First-principles data

* BaSrSnS$_4$ [Ama2]: BEEF-vdW formation energy referenced to the Ama2 phases of Sr$_2$SnS$_4$ and Ba$_2$SnS$_4$ -2.594 meV per atom